Simulation summary

crystal	symmetry	system	method	result
Ti₃Ir₂NiAl₃	P6̄2m, no. 189	-	WC	density of electronic states g(E) within roughly 0.2 eV on either side of the Fermi level 0.375 states/eV per atom
VPt₂	Cmcm, no. 63	-	DFT (LDA)	density of electronic states g(E) within roughly 0.2 eV on either side of the Fermi level 0.934 states/eV per atom
Ru₂RhNiAl₄	Pmm2, no. 25	uniaxially strained by -1% along [100]	r²SCAN+SOC	density of electronic states g(E) within roughly 0.2 eV on either side of the Fermi level 0.208 states/eV per atom; ΔE vs. the undeformed cell 1.175 meV per atom; tension-positive uniaxial stress -2.903 GPa
Zn2Sc2Zr	I4/mmm	-	r²SCAN+SOC	density of electronic states g(E) within roughly 0.2 eV on either side of the Fermi level 0.802 states/eV per atom